Calculations on the aqueous equilibrium [Sn(CH3N5)(OH)(H2O)2]⁺ ⇌ [Sn(CH2N5)(OH)(H2O)2] + H⁺ (ligand, in any protonation state: 5-aminotetrazolate) with ωB97M-V/SMD//B3LYP-D4 with 12 explicit outer waters plus a DLPNO-CCSD(T) correction found without them (remark: the same calculation in ωB97M-V/SMD missed its lab check; the method's mean absolute error on like measurements is 1.9 log units) yield a −log Ka at 25 °C of 1.1.
With ωB97M-V/SMD//B3LYP-D4 with no outer waters and a literature proton hydration energy, we obtain for [Y(NO3)(H2O)7]²⁺ = [Y(NO3)(OH)(H2O)5]⁺ + H2O + H⁺ (aqueous) (ligand, in any protonation state: nitrate) (remark: this method missed its lab check; the method's mean absolute error on like measurements is 4.1 log units) a −log Ka at 25 °C of 5.2 and a ΔG°_rxn(25 °C) of 29.6 kJ/mol.
Calculations on the reaction [Pt(C6H5N3)(H2O)3]²⁺ ⇌ [Pt(C6H5N3)(OH)(H2O)2]⁺ + H⁺ in aqueous solution (ligand, in any protonation state: benzotriazole) with PBE0-D3(BJ)/SMD//B3LYP-D4 with 12 explicit outer waters (remark: the same calculation in ωB97M-V/SMD missed its lab check; the method's mean absolute error on like measurements is 2.2 log units) yield a −log Ka at 25 °C of 3.2.
With PBE0-D3(BJ)/SMD//B3LYP-D4 with no outer waters and a literature proton hydration energy, we obtain for the aqueous equilibrium [B(C2H3O2)(OH)2] + H2O ⇌ [B(C2H3O2)(OH)3]⁻ + H⁺ (ligand, in any protonation state: acetate) (remark: the same calculation in ωB97M-V/SMD missed its lab check; the method's mean absolute error on like measurements is 4.1 log units) a −log Ka at 25 °C of 7.1.